Simulation summary

Ta3Nb2CrN6 [P3] by SevenNet-0 (machine-learned potential) → volume 11.4 Å³/atom
yttrium scandate (YScO3) [Pnma] by PBE (remark: doubtful: it includes the strain energy of another functional's geometry) → formation energy -3.54 eV/atom
columbite titania, (100) surface plane, t_film = 4.5 Å by HSEsol → electron affinity 4.36 eV; vs experiment: TiO2 (phase not stated): electron affinity = 4.1 eV
GeSi5N8 [R-3m], C at the N position (next to 4 Si), C doping level: 12.5% by PBE (remark: doubtful: the moment doesn't fit the electron count, so bands are partly filled on this k-mesh) → net spin moment of the cell 0.649 μB, largest spin moment on one atom 0.131 μB
rutile stannic oxide, Cl at the O position, substitution level 1/16 by MACE-MPA-0 (machine-learned potential) → substitution energy 3.08 eV
delta-Al3Ni2, neutral Ni vacancy defect, supercell size: 30 atoms, chemical potential limit: Al-rich by PBEsol → formation energy 0.51 eV
α-quartz germania, (0001) surface plane, t_film = 9.5 Å by PBE0@PBE → electron affinity 3.69 eV
SnCuO2 [P4mm], ultrathin sheet, 1-layer slab by PBE+D3(BJ) → mean distance to the nearest neighbour 2.024 Å, height between the outermost atoms 1.559 Å, lattice constant a 3.825 Å
HfGe2SiO8 [Cmmm], neutral O vacancy defect (next to 2 Ge and 1 Si), 24-atom supercell, elemental reference states by PBE (remark: doubtful: it includes the strain energy of another functional's geometry) → formation energy 3.84 eV
Al4P2AsSb [R3m], (11-20) surface plane, t_film = 4.1 Å by revPBE → calculated smallest direct gap 1.988 eV
orthorhombic dicalcium germanide, (010) surface plane, t_film = 4.8 Å by PBEsol → work function 2.16 eV
HfTiSi4 [F222], Nb at the Ti position, substitution level 1/6 by RPBE → density of states within about 0.4 eV of the Fermi level 0.324 states/eV per atom
HfZrGe2O8 [I-4], neutral native O interstitial, 24-atom supercell, elemental reference states by SevenNet-0+D3(BJ) (machine-learned potential) → formation energy 2.13 eV
WAs [I4_1md], (110) surface plane, t_film = 5.9 Å by LDA → surface energy 1.61 J/m2
GdCl3 [P63/m], (0001) surface, 6.1 Å film by PBE → ionization energy 7.11 eV
GeSi2N4 [P2_1/m], vanadium at the Si position (site 1 of 2), substitution level 1/8 by PBE → calculated widest gap near the Fermi level 1.378 eV, calculated gap between filled and empty levels 0.426 eV